DFT results

Within PBEsol on HSE06 geometries, an N vacancy (charge +3; 4.0 Å into the amorphous Si3N4 from the interface at the N face (000-1) of GaN; nearest its centre are Si at 1.7 Å, N at 1.7 Å and N at 2.1 Å) in a stack of Si3N4 on the polar faces of GaN (remark: atoms' shifts narrowly missed their lab check; one small model of the interface) is found to have a defect-induced N 1s XPS binding energy shift in the initial-state approximation for the one atom of the higher-valued of 2 types located 3.1 Å from the center of the defect of 1.25 eV, an initial-state Si 2p BE shift due to the defect for the atom with the lower of 2 distinct values 3.1 Å from its center of 0.81 eV, a defect-induced Si 2p XPS binding energy shift in the initial-state approximation for the one atom of the higher-valued of 2 types located 3.1 Å from the center of the defect of 1.27 eV and an initial-state Si 2p binding energy shift due to the defect, for a single atom 3.4 Å from the defect centre of 1.68 eV.